We ran r2SCAN on Zr(AsO4)F in C2/m and found that its electron density of states mass is 2.0 m_e, its effective density of conduction states at 300 K is 7.2e+19 per cm³, its distance to the next conduction band is 0.15 eV, its hole mass is 6.9 m_e, its hole density of states mass is 16 m_e and its effective density of valence states at 300 K is 1.5e+21 per cm³.